HfMo2Ti2S5Se5 (space group Cm, #8) by BEEF-vdW (remark: doubtful) → D(E) averaged from about 0.4 eV below to about 0.4 eV above E_F 0.521 states/eV per atom, electron spin polarization in an energy window around E_F 4.43 %, largest single-site spin moment (m_max) 0.853 Bohr magnetons
TiWPt2Al4 (space group Pmm2, #25), Pb_Al center (site 2 of 4), 1/16 substitution by r²SCAN+SOC → D(E) averaged from about 0.4 eV below to about 0.4 eV above E_F 0.509 states/eV per atom